Simulation summary

TM gives Mg3Ge2 [P4/mbm] a mean atomic volume of 19.3 A^3/atom. PET-MAD-S 1.6+D3(BJ) (machine-learned potential) gives H6SeSBr2 [R3m, #160] (remark: doubtful: it relaxed to a cell whose proportions differ from the given one's by over 8%) a mean atomic volume of 15.8 A^3/atom. hybrid DFT (HSE06) gives Ti2CoNi3Al10 [Amm2, #38] a mean atomic volume of 13.6 A^3/atom. hybrid DFT (HSE06) gives Pb6S2TeSe3 [C2, #5] a mean atomic volume of 29.3 A^3/atom.